Crystal, Space group, Functional, Remark, Enthalpy of mixing ΔH_mix from the Pmn21 end members WTe₂ and WS₂ [meV/atom]
W₄TeS₇, "Pm, #6", MS-PBEl, doubtful: it includes the strain energy of another functional's geometry, -12.28